Simulation summary

With AM05, we obtain for Rh₄As₄TeSe₃ (R3, no. 146) (remark: doubtful: it includes the strain energy of another functional's geometry) an excess enthalpy over a mechanical mixture of P213 RhAsTe and P213 RhAsSe of 20.39 meV per atom.